Hf4In2N3 (space group R-3m) / r²SCAN / net spin moment 0.00 μB per atom
Er2Fe2Tl (space group Cmmm) / r²SCAN (remark: 4f moments left out) / net spin moment 0.79 μB per atom